Calculated properties

| Formula | Symmetry | Method | Result |
|---|---|---|---|
| GaMgBaNaS4 | I-4 | r2SCAN | static permittivity 9.7 |
| W2VTa2C2 | I4/mmm | PBEsol | bulk modulus 299 GPa |